Calculated properties

crystal & symmetry & method & result \\
\hline
PdGa3 & Pnma & DFT (r2SCAN) & number of 4d electrons per palladium atom in filled states 9.2; centroid of the occupied Pd 4d PDOS (EF = 0) -4.41 eV; number of 4s electrons per gallium atom in filled states 1.1; centroid of the occupied Ga 4s PDOS (EF = 0) -6.66 eV; number of 4p electrons per gallium atom in filled states 2.0; centroid of the occupied Ga 4p PDOS (EF = 0) -4.23 eV \\
Ca3Rh4Sn2 & C2/m & DFT (r2SCAN) & ε″ (interband, 3 eV) 11; ε″ (interband, 5 eV) 4.4 \\
ScTaRu2 & P4/mmm, tetragonal & DFT (r2SCAN) & formation energy from the elements -0.68 eV/atom \\
CaO2 & Immm, orthorhombic & DFT (r2SCAN) & Pugh ratio (K/G) 2.42; longitudinal wave speed cL 7.09 km s⁻¹; transverse acoustic velocity 3.66 km s⁻¹; vm 4.10 km s⁻¹; TD 523 K; minimum phonon thermal conductivity 1.5 W/mK \\